Calculated properties

Mn3Zn11 [Immm] by PBEsol (remark: without LO-TO splitting) -> maximum zone-center phonon frequency (no LO-TO splitting) 278 cm⁻¹
Sn₂CoFeLa₆ [I4mm, no. 107] by mBEEF (remark: doubtful: it includes the strain energy of another functional's geometry) -> E_f -0.48 eV atom⁻¹
In₂MoNaF₆ [P4/mmm, no. 123], P4/mmm order with 33% unlike pairs by MACE-MPA-0 (machine-learned potential) -> energy relative to the Fm-3m ordering 72.15 meV per atom
VTlF₈ [Amm2, no. 38] by PBEsol -> mean atomic volume 13.5 Å³/atom